Computed values

Task: estimate the PBEsol result for Mo4Ni3RhTi8 (space group Pm-3m, No. 221).
Answer: density of states within about 0.4 eV of the Fermi level 0.620 states/eV per atom and energy of mixing from Ti2MoNi and Ti2MoRh in the Fm-3m structure -4.186 meV/atom